Relaxed structures from a DFT study of a Ga vacancy near the interface of pseudomorphic Al0.5Ga0.5N on GaN(0001)

They can include metastable forms and reference structures, such as a clean host or a free molecule. Learned potentials proposed many of the starting structures, and made any amorphous part.

A periodic cell (Al80Ga239N320, charge +4, net moment 1 μB), relaxed in HSE06:
639
Lattice="12.7344 11.0283 0 -12.7344 11.0283 0 0 0 25.6158" pbc="T T T"
N 0.006 1.839 0.735
N -4.775 4.59 0.681
N -1.587 4.592 0.73
N 1.589 4.595 0.688
N -6.367 7.348 0.68
N -3.179 7.347 0.725
N 0.002 7.346 0.688
N 3.184 7.352 0.733
N 6.367 7.353 0.686
N -11.138 10.112 0.731
N -7.96 10.104 0.684
N -4.77 10.102 0.723
N -1.589 10.103 0.68
N 1.598 10.107 0.729
N 4.776 10.103 0.689
N 7.962 10.108 0.732
N 11.144 10.109 0.685
N -9.553 12.863 0.686
N -6.362 12.864 0.749
N -3.177 12.861 0.679
N 0.009 12.865 0.724
N 3.186 12.862 0.681
N 6.372 12.864 0.727
N 9.551 12.862 0.684
N -4.773 15.622 0.703
N -1.579 15.626 0.724
N 1.596 15.621 0.679
N 4.781 15.622 0.724
N -3.176 18.384 0.73
N 0.003 18.381 0.682
N 3.189 18.38 0.725
N 4.782 4.593 0.754
Ga -3.188 3.67 1.328
Ga 0.003 3.678 1.346
Ga 3.167 3.667 1.314
Ga -4.779 6.425 1.323
Ga -1.586 6.431 1.339
Ga 1.587 6.43 1.334
Ga 4.78 6.449 1.328
Ga -9.547 9.187 1.339
Ga -6.369 9.179 1.321
Ga -3.172 9.184 1.334
Ga 0 9.184 1.325
Ga 3.19 9.193 1.345
Ga 6.365 9.191 1.332
Ga 9.56 9.198 1.341
Ga -11.139 11.948 1.346
Ga -7.973 11.933 1.316
Ga -4.754 11.935 1.321
Ga -1.583 11.937 1.319
Ga 1.604 11.948 1.338
Ga 4.774 11.944 1.327
Ga 7.965 11.95 1.342
Ga 11.138 11.945 1.328
Ga -6.354 14.703 1.337
Ga -3.166 14.695 1.307
Ga 0.017 14.704 1.334
Ga 3.185 14.699 1.323
Ga 6.375 14.704 1.339
Ga -4.775 17.473 1.316
Ga -1.578 17.466 1.336
Ga 1.592 17.456 1.323
Ga 4.783 17.459 1.337
Ga -0.002 20.216 1.327
N -3.181 3.67 3.296
N 0.01 3.678 3.317
N 3.172 3.67 3.296
N -4.775 6.427 3.292
N -1.585 6.427 3.303
N 1.597 6.427 3.316
N 4.777 6.445 3.304
N -9.551 9.188 3.305
N -6.366 9.185 3.293
N -3.172 9.181 3.298
N 0.006 9.183 3.294
N 3.19 9.182 3.316
N 6.367 9.178 3.311
N 9.557 9.197 3.307
N -7.975 11.937 3.3
N -4.75 11.929 3.292
N -1.581 11.939 3.289
N 1.603 11.941 3.301
N 4.779 11.939 3.296
N 7.963 11.942 3.306
N 11.146 11.949 3.298
N -11.131 11.954 3.319
N -3.155 14.694 3.284
N 0.017 14.7 3.298
N 3.19 14.698 3.291
N 6.374 14.7 3.301
N -4.774 17.478 3.3
N -1.583 17.464 3.303
N 1.593 17.458 3.292
N 4.78 17.459 3.3
N 0.004 20.221 3.298
N -6.35 14.698 3.371
Ga 4.741 4.614 3.833
Ga -6.356 12.796 3.845
Ga -4.706 15.65 3.849
Ga -0.002 1.837 3.927
Ga -4.773 4.59 3.924
Ga -1.595 4.59 3.924
Ga 1.587 4.595 3.939
Ga -6.364 7.342 3.921
Ga -3.182 7.34 3.916
Ga -0.004 7.351 3.924
Ga 3.18 7.355 3.934
Ga 6.363 7.354 3.934
Ga -11.14 10.11 3.925
Ga -7.96 10.088 3.919
Ga -4.764 10.082 3.91
Ga -1.583 10.101 3.918
Ga 1.594 10.106 3.922
Ga 4.779 10.111 3.931
Ga 7.959 10.109 3.926
Ga 11.15 10.115 3.925
Ga -9.553 12.872 3.935
Ga -3.159 12.855 3.907
Ga 0.014 12.86 3.915
Ga 3.193 12.864 3.924
Ga 6.369 12.864 3.923
Ga 9.552 12.864 3.927
Ga -1.56 15.626 3.911
Ga 1.608 15.621 3.919
Ga 4.781 15.618 3.919
Ga -3.165 18.394 3.916
Ga 0.013 18.385 3.922
Ga 3.186 18.372 3.918
N 0.01 1.841 5.897
N -4.77 4.589 5.888
N -1.581 4.587 5.893
N 1.626 4.591 5.937
N 4.794 4.584 5.862
N -6.365 7.35 5.886
N -3.183 7.342 5.883
N -0.001 7.348 5.89
N 3.202 7.321 5.934
N 6.341 7.311 5.943
N -11.133 10.131 5.898
N -7.956 10.112 5.891
N -4.768 10.098 5.883
N -1.586 10.104 5.884
N 1.601 10.094 5.892
N 4.779 10.095 5.898
N 7.947 10.089 5.898
N 11.147 10.112 5.891
N -6.349 12.826 5.876
N -9.53 12.911 5.944
N -3.169 12.861 5.881
N 0.011 12.859 5.883
N 3.192 12.859 5.888
N 6.369 12.858 5.888
N 9.551 12.857 5.893
N -4.729 15.63 5.879
N -1.572 15.625 5.883
N 1.605 15.624 5.884
N 4.782 15.62 5.885
N -3.181 18.379 5.89
N 0.008 18.39 5.89
N 3.187 18.382 5.884
Ga -6.327 14.683 5.979
Ga -3.184 3.669 6.516
Ga 0.002 3.672 6.521
Ga 3.229 3.72 6.524
Ga -4.776 6.424 6.513
Ga -1.597 6.425 6.515
Ga 1.573 6.442 6.524
Ga 4.761 6.372 6.521
Ga -9.555 9.183 6.507
Ga -6.362 9.178 6.507
Ga -3.17 9.173 6.504
Ga 0.003 9.188 6.514
Ga 3.19 9.186 6.52
Ga 6.357 9.178 6.528
Ga 9.555 9.2 6.508
Ga -7.961 11.934 6.494
Ga -4.737 11.921 6.484
Ga -1.568 11.936 6.509
Ga 1.606 11.939 6.513
Ga 4.781 11.943 6.519
Ga 7.955 11.94 6.518
Ga -11.138 11.964 6.528
Ga 11.144 11.95 6.518
Ga -3.137 14.688 6.484
Ga 0.027 14.697 6.503
Ga 3.196 14.699 6.514
Ga 6.371 14.698 6.516
Ga -4.762 17.473 6.494
Ga -1.575 17.467 6.506
Ga 1.599 17.459 6.512
Ga 4.777 17.455 6.513
Ga 0.007 20.229 6.515
N -3.18 3.665 8.477
N 0.033 3.684 8.486
N -4.781 6.429 8.474
N -1.602 6.424 8.479
N 1.551 6.455 8.483
N 6.329 9.095 8.493
N -9.564 9.194 8.473
N -6.368 9.199 8.475
N -3.167 9.177 8.47
N -0.001 9.194 8.476
N 3.195 9.151 8.486
N 9.548 9.203 8.474
N -4.741 11.941 8.459
N -1.583 11.947 8.472
N 1.603 11.933 8.476
N 4.78 11.922 8.479
N 7.95 11.919 8.482
N -11.083 12.031 8.496
N -7.959 11.969 8.465
N 11.158 11.959 8.48
N -3.152 14.685 8.456
N 0.026 14.692 8.468
N 3.194 14.696 8.474
N 6.369 14.694 8.478
N -4.788 17.455 8.464
N -1.591 17.465 8.477
N 1.59 17.461 8.473
N 4.771 17.462 8.476
N 0.012 20.246 8.478
N 3.424 3.958 8.669
N 4.65 6.082 8.671
Ga 0.003 1.85 9.129
Ga -4.777 4.588 9.111
Ga -1.605 4.591 9.119
Ga -6.371 7.337 9.111
Ga -3.193 7.333 9.116
Ga -0.049 7.375 9.124
Ga -7.984 10.048 9.115
Ga -4.744 10.038 9.116
Ga -11.134 10.14 9.118
Ga -1.585 10.11 9.114
Ga 1.587 10.107 9.118
Ga 4.771 10.098 9.125
Ga 7.938 10.088 9.119
Ga 11.15 10.128 9.115
Ga -3.145 12.85 9.129
Ga 0.019 12.855 9.114
Ga 3.194 12.861 9.113
Ga 6.364 12.859 9.116
Ga 9.545 12.856 9.113
Ga -1.505 15.632 9.114
Ga 1.617 15.623 9.111
Ga 4.78 15.618 9.114
Ga -3.139 18.436 9.118
Ga 0.02 18.401 9.11
Ga 3.178 18.37 9.114
Ga 1.527 4.674 9.16
Ga 6.366 7.285 9.172
Ga 3.081 7.364 9.163
Ga -6.344 12.466 9.225
Ga -9.494 12.907 9.173
Ga -4.41 15.806 9.221
N 4.398 4.811 9.271
N 4.637 4.673 10.685
N -4.778 15.634 11.045
N -0.009 1.844 11.079
N -4.782 4.598 11.065
N -1.611 4.597 11.073
N 1.551 4.622 11.08
N 6.355 7.343 11.082
N -6.373 7.361 11.064
N -3.201 7.356 11.072
N -0.024 7.364 11.072
N 3.135 7.371 11.086
N -11.146 10.122 11.07
N -7.961 10.125 11.06
N -4.787 10.12 11.065
N -1.601 10.117 11.066
N 1.576 10.114 11.073
N 4.767 10.107 11.073
N 7.945 10.098 11.071
N 11.139 10.112 11.066
N -9.548 12.885 11.084
N -6.381 12.866 11.052
N -3.185 12.872 11.066
N -0.007 12.87 11.069
N 3.182 12.868 11.066
N 6.359 12.863 11.072
N 9.545 12.864 11.066
N -1.603 15.625 11.063
N 1.59 15.629 11.064
N 4.768 15.625 11.07
N -3.197 18.376 11.065
N -0.002 18.388 11.062
N 3.176 18.387 11.069
Ga -6.369 14.709 11.598
Ga -3.204 3.673 11.719
Ga -0.042 3.675 11.725
Ga 3.102 3.68 11.685
Ga -4.79 6.429 11.719
Ga -1.614 6.436 11.715
Ga 4.733 6.497 11.671
Ga -9.561 9.188 11.712
Ga -6.375 9.183 11.723
Ga -3.183 9.187 11.713
Ga -0.015 9.199 11.727
Ga 3.166 9.225 11.724
Ga 6.354 9.211 11.729
Ga 9.549 9.203 11.712
Ga -11.167 11.946 11.719
Ga -4.738 11.934 11.737
Ga -1.581 11.942 11.726
Ga 7.952 11.95 11.706
Ga 11.126 11.947 11.722
Ga 1.592 11.957 11.709
Ga 4.769 11.955 11.721
Ga -3.153 14.683 11.747
Ga 0.011 14.706 11.71
Ga 3.181 14.705 11.717
Ga 6.362 14.706 11.706
Ga -1.584 17.471 11.71
Ga 1.587 17.462 11.718
Ga 4.771 17.462 11.706
Ga -0.007 20.222 11.718
Ga 1.542 6.456 11.751
Ga -7.995 11.93 11.754
Ga -4.779 17.497 11.753
N -6.375 14.746 13.539
N 3.155 3.678 13.626
N 4.79 6.437 13.6
N -3.222 3.659 13.679
N 0.022 3.697 13.661
N -4.814 6.419 13.679
N 1.546 6.424 13.69
N -1.573 6.455 13.659
N -9.525 9.216 13.653
N -6.405 9.181 13.677
N -3.164 9.216 13.656
N -0.041 9.179 13.683
N 3.205 9.21 13.661
N 6.327 9.169 13.678
N 9.575 9.207 13.654
N -7.996 11.937 13.681
N -1.631 11.937 13.679
N 4.738 11.93 13.68
N 11.107 11.931 13.679
N -11.116 11.974 13.655
N -4.756 11.978 13.657
N 1.615 11.968 13.656
N 7.983 11.962 13.654
N -3.229 14.692 13.677
N 0.02 14.727 13.654
N 3.146 14.689 13.678
N 6.391 14.723 13.655
N -4.814 17.447 13.677
N 1.555 17.448 13.676
N -1.569 17.482 13.651
N 4.799 17.483 13.654
N -0.034 20.206 13.676
Al -4.794 15.627 14.248
Ga -0.011 1.841 14.291
Al -4.786 4.596 14.269
Ga -1.606 4.601 14.291
Al 1.573 4.604 14.268
Ga 4.762 4.606 14.272
Al -6.377 7.351 14.27
Ga -3.195 7.356 14.288
Al -0.022 7.361 14.281
Ga 3.17 7.361 14.283
Al 6.351 7.355 14.262
Ga -11.146 10.114 14.287
Al -7.967 10.104 14.278
Ga -4.782 10.109 14.293
Al -1.603 10.113 14.275
Ga 1.583 10.118 14.292
Al 4.766 10.116 14.275
Ga 7.956 10.114 14.288
Al 11.137 10.112 14.271
Al -9.564 12.874 14.265
Ga -6.377 12.883 14.267
Al -3.186 12.868 14.281
Ga 0 12.872 14.288
Al 3.177 12.87 14.27
Ga 6.364 12.871 14.284
Al 9.54 12.867 14.27
Ga -1.589 15.634 14.291
Al 1.587 15.626 14.269
Ga 4.772 15.627 14.282
Ga -3.178 18.39 14.293
Al -0.003 18.385 14.269
Ga 3.181 18.383 14.284
N 6.32 7.329 16.146
N -9.589 12.86 16.148
N -4.828 15.601 16.133
N 0.023 1.857 16.236
N -4.813 4.579 16.16
N -1.569 4.614 16.238
N 1.558 4.577 16.152
N 4.799 4.613 16.211
N -6.406 7.34 16.159
N -0.04 7.337 16.166
N -3.162 7.374 16.237
N 3.21 7.367 16.227
N -11.119 10.131 16.234
N -7.997 10.099 16.161
N -4.755 10.134 16.236
N -1.632 10.095 16.163
N 1.614 10.127 16.238
N 4.737 10.091 16.161
N 7.98 10.123 16.235
N 11.103 10.091 16.16
N 3.145 12.849 16.16
N 9.512 12.848 16.16
N -6.346 12.899 16.211
N -3.223 12.852 16.161
N 0.022 12.886 16.236
N 6.391 12.884 16.234
N -1.574 15.642 16.234
N 1.552 15.608 16.159
N 4.798 15.643 16.234
N -3.165 18.395 16.235
N -0.04 18.364 16.158
N 3.206 18.402 16.233
Ga -3.201 3.671 16.813
Al -0.002 3.681 16.807
Ga 3.167 3.675 16.815
Ga -4.792 6.429 16.812
Al -1.595 6.439 16.811
Ga 1.575 6.43 16.812
Al 4.773 6.438 16.808
Al -9.552 9.196 16.808
Ga -6.383 9.186 16.816
Al -3.184 9.197 16.81
Ga -0.016 9.189 16.817
Al 3.184 9.196 16.807
Ga 6.35 9.186 16.811
Al 9.55 9.196 16.809
Ga -7.975 11.949 16.807
Ga -1.605 11.945 16.816
Ga 4.761 11.946 16.812
Ga 11.125 11.943 16.813
Al -11.143 11.955 16.806
Al -4.777 11.957 16.805
Al 1.594 11.954 16.809
Al 7.958 11.952 16.807
Al -6.371 14.712 16.809
Ga -3.204 14.703 16.809
Al 0.001 14.71 16.808
Ga 3.169 14.702 16.81
Al 6.367 14.709 16.805
Ga -4.796 17.455 16.805
Al -1.591 17.468 16.81
Ga 1.577 17.459 16.811
Al 4.775 17.467 16.805
Ga -0.015 20.216 16.812
N 0.033 3.698 18.696
N -1.562 6.455 18.699
N 4.805 6.45 18.695
N -9.52 9.214 18.697
N -3.155 9.213 18.699
N 3.214 9.208 18.696
N 9.581 9.21 18.698
N -11.109 11.971 18.695
N -4.75 11.973 18.693
N 1.622 11.968 18.698
N 7.989 11.966 18.697
N -6.34 14.727 18.694
N 0.028 14.726 18.697
N 6.397 14.724 18.696
N -1.563 17.483 18.698
N 4.805 17.483 18.695
N -3.218 3.658 18.766
N 3.151 3.662 18.764
N -4.811 6.417 18.765
N 1.558 6.416 18.764
N -6.403 9.176 18.767
N -0.036 9.174 18.768
N 6.332 9.168 18.764
N -7.993 11.935 18.76
N -1.63 11.932 18.767
N 4.74 11.928 18.765
N 11.108 11.93 18.766
N -3.224 14.69 18.761
N 3.148 14.687 18.764
N -4.814 17.441 18.759
N 1.556 17.446 18.764
N -0.034 20.203 18.765
Ga 0.005 1.845 19.339
Al -4.785 4.592 19.337
Ga -1.588 4.601 19.34
Al 1.582 4.594 19.34
Ga 4.78 4.602 19.347
Al -6.377 7.35 19.337
Al 6.357 7.349 19.34
Ga -3.18 7.358 19.34
Al -0.011 7.35 19.338
Ga 3.188 7.358 19.342
Ga -11.137 10.117 19.339
Al -7.969 10.109 19.337
Ga -4.772 10.117 19.34
Al -1.602 10.108 19.34
Ga 1.597 10.115 19.34
Al 4.766 10.106 19.337
Ga 7.963 10.115 19.339
Al 11.133 10.107 19.339
Al -9.56 12.865 19.34
Ga -6.364 12.874 19.343
Al -3.195 12.866 19.338
Ga 0.006 12.873 19.34
Al 3.175 12.864 19.337
Ga 6.372 12.872 19.338
Al 9.541 12.863 19.338
Al -4.787 15.622 19.341
Ga -1.588 15.63 19.339
Al 1.583 15.622 19.336
Ga 4.78 15.629 19.337
Ga -3.18 18.386 19.339
Al -0.008 18.379 19.338
Ga 3.189 18.387 19.338
N -4.811 4.575 21.228
N 1.557 4.575 21.232
N -6.404 7.333 21.228
N -0.035 7.332 21.23
N 6.33 7.33 21.232
N -7.996 10.093 21.229
N -1.628 10.089 21.23
N 4.739 10.088 21.228
N 11.106 10.089 21.23
N -9.586 12.849 21.232
N -3.222 12.848 21.23
N 3.148 12.846 21.228
N 9.515 12.846 21.229
N -4.814 15.604 21.233
N 1.556 15.604 21.227
N -0.037 18.362 21.229
N 0.029 1.856 21.298
N -1.562 4.612 21.299
N 4.805 4.612 21.305
N -3.155 7.37 21.298
N 3.214 7.368 21.301
N -11.114 10.129 21.298
N -4.747 10.129 21.299
N 1.622 10.126 21.299
N 7.987 10.126 21.298
N -6.339 12.887 21.303
N 0.029 12.884 21.298
N 6.396 12.883 21.297
N -1.565 15.641 21.298
N 4.805 15.641 21.296
N -3.157 18.397 21.299
N 3.212 18.4 21.297
Ga -3.195 3.67 21.865
Al 0.003 3.679 21.868
Ga 3.171 3.671 21.871
Ga -4.787 6.427 21.864
Al -1.588 6.436 21.867
Ga 1.58 6.428 21.867
Al 4.779 6.437 21.872
Al -9.548 9.194 21.866
Ga -6.379 9.184 21.863
Al -3.179 9.193 21.865
Ga -0.01 9.184 21.865
Al 3.188 9.194 21.867
Ga 6.356 9.186 21.865
Al 9.554 9.195 21.867
Ga -7.97 11.942 21.869
Ga -1.601 11.942 21.863
Ga 4.765 11.942 21.864
Ga 11.131 11.942 21.866
Al -11.14 11.951 21.867
Al -4.772 11.951 21.869
Al 1.598 11.95 21.865
Al 7.963 11.951 21.867
Al -6.363 14.708 21.875
Ga -3.195 14.7 21.867
Al 0.006 14.708 21.864
Ga 3.173 14.699 21.863
Al 6.371 14.707 21.865
Ga -4.786 17.457 21.869
Al -1.587 17.466 21.865
Ga 1.581 17.456 21.863
Al 4.779 17.464 21.864
Ga -0.011 20.214 21.865
N -3.216 3.655 23.825
N 0.037 3.695 23.766
N 3.152 3.658 23.836
N -4.809 6.412 23.824
N 1.559 6.413 23.828
N -1.555 6.451 23.764
N 4.811 6.451 23.773
N -9.516 9.211 23.763
N -6.401 9.169 23.824
N -3.147 9.208 23.762
N -0.031 9.168 23.826
N 3.22 9.209 23.765
N 6.334 9.17 23.827
N 9.586 9.211 23.765
N -7.991 11.928 23.833
N -1.623 11.926 23.823
N 4.743 11.925 23.826
N 11.111 11.928 23.828
N -11.107 11.968 23.765
N -4.741 11.967 23.769
N 1.629 11.965 23.762
N 7.995 11.966 23.764
N -6.331 14.724 23.777
N -3.217 14.686 23.831
N 0.038 14.724 23.761
N 3.152 14.683 23.823
N 6.403 14.723 23.761
N -4.808 17.441 23.833
N 1.559 17.442 23.824
N -1.555 17.483 23.763
N 4.811 17.481 23.761
N -0.032 20.2 23.826
Ga 0.005 1.841 24.389
Al -4.778 4.591 24.394
Ga -1.587 4.596 24.387
Al 1.585 4.595 24.397
Ga 4.781 4.598 24.393
Al -6.37 7.346 24.392
Al -0.003 7.349 24.397
Ga -3.178 7.351 24.383
Ga 3.185 7.357 24.386
Al 6.365 7.354 24.394
Ga -11.137 10.112 24.386
Al -7.962 10.103 24.393
Ga -4.769 10.105 24.38
Al -1.593 10.105 24.391
Ga 1.599 10.112 24.386
Al 4.773 10.107 24.398
Ga 7.965 10.113 24.387
Al 11.141 10.108 24.396
Al -9.556 12.862 24.395
Ga -6.361 12.866 24.39
Al -3.182 12.862 24.389
Ga 0.009 12.868 24.381
Al 3.183 12.863 24.393
Ga 6.373 12.869 24.385
Al 9.548 12.864 24.396
Al -4.775 15.622 24.4
Ga -1.579 15.628 24.38
Al 1.593 15.621 24.391
Ga 4.782 15.625 24.383
Ga -3.174 18.387 24.384
Al 0 18.38 24.393
Ga 3.19 18.382 24.383
